Computed values

Compound & Symmetry & Method & Formation energy per atom [eV per atom] \\
\hline
AsBiCaMg2 & P3m1, #156 & PBEsol & -0.72 \\